DFT results

GaCo2Ge (space group P21), (100) surface plane / RPBE / non-dissociative H2 adsorption energy with the RPBE functional -0.45 eV
Ga8Pd3Y3 (space group Immm), (001) surface plane / RPBE / non-dissociative H2 adsorption energy with the RPBE functional -0.08 eV